Simulation summary

## FeIn5Ru4 [P4/mmm, tetragonal], at 10 GPa
MS-PBEl results
net magnetic moment μ: 0.26 μB per atom

## Al3As2InP2 [R3m, rhombohedral]
r²SCAN results
formation energy per atom: -0.59 eV atom⁻¹

## CuC2N3 [Cmcm], +2.4% shear strain between [001] and [100]
HSE06+BSE results
binding energy of the first direct exciton: 0.500 eV
reflectivity at 589 nm: 17.36 %
index of refraction at 589 nm: 2.429

## C6H3I3 [P212121, orthorhombic], at 6 GPa
r2SCAN+D3(BJ) results
hole effective mass (harmonic mean over directions): 0.994 mₑ

## AgMgRbTe2 [I-4m2, tetragonal]
GGA-PBEsol results
C33: 36.02 GPa
C44: 8.10 GPa
Hill-averaged Poisson ratio: 0.298
longitudinal wave speed c_L in a polycrystal: 2.727 km/s
shear sound speed (polycrystalline): 1.463 km/s
Debye temperature (elastic): 155.3 K

## Au2GaY4Zn [R-3m, rhombohedral]
r²SCAN results
formation energy per atom: -0.73 eV atom⁻¹

## Mo3V [Fm-3m, cubic], at 2.5 GPa
HISS results
calculated E_gap: 0.00 eV

## Ag3AlGa2S6 [P31m, trigonal], P31m order with 67% unlike pairs
GGA-PBEsol results
V/N: 18.2 Å^3/atom

## Sc4Ru [I4/m], on the lattice of Sc4Co
r²SCAN results
mean nearest-neighbor separation: 2.732 Å
avg. NN distance at the Ru site (8 neighbors): 2.732 Å

## CsF6KTe [P312, trigonal]
DD-RSH-CAM results
threshold energy for strong absorption (10 per micrometer): 8.495 eV
reflectivity at 589 nm: 2.756 %
index of refraction at 589 nm: 1.398
optical extinction coefficient at a wavelength of 589 nm: 0.000
index of refraction at 193 nm: 1.509
optical extinction coefficient at a wavelength of 193 nm: 0.000

## Co3Ti2S2 [R-3m], on the lattice of Co3Sn2S2
GGA-PBEsol results
net magnetic moment μ: 0.13 μB per atom

## F6GaNi [R-3, rhombohedral], spins alternating (10-10) planes
HSE06 results
remark: doubtful: the cells may be in different spin or electronic states, so their differences needn't come from the stated change
calculated E_gap: 2.85 eV

## W2Ni [I4/mcm]
r²SCAN results
density ρ: 16.79 g/cm^3
mean nearest-neighbor separation: 2.483 Å
a: 5.969 Å
c: 4.733 Å
avg. NN distance at the W site (15 neighbors): 2.888 Å

## AcAgO6Te [P312, trigonal]
rMS-RPBEl results
V/N: 15.4 Å^3/atom

## C4H10N2S4 [P21/c, monoclinic]
r2SCAN+D4 results
electron band mass: 1.33 mₑ

## CoMn3Nb2 [R-3m, rhombohedral]
MACE-MPA-0 (machine-learned potential) results
C44: 63.02 GPa
Hill-averaged Poisson ratio: 0.336
longitudinal wave speed c_L in a polycrystal: 5.319 km/s
shear sound speed (polycrystalline): 2.645 km/s
Debye temperature (elastic): 376.2 K